DFT results

1. Si–N scission reaction between F⁻ and a water-solvated silicon nitride cluster (Si(OH)₃-NHSiH₃), 3 further explicit waters, etchant at 1 mol/L, associative path: LC-ωPBE-D3(BJ)/SMD//B3LYP-D4 (remark: this method missed its lab check; the change with temperature is unreliable; ωB97M-V's Si-N barriers are far below those from measured etch rates) base-10 logarithm of the per-bond Eyring rate in s⁻¹ at 80 °C and an etchant concentration of 1 mol L⁻¹ 0.8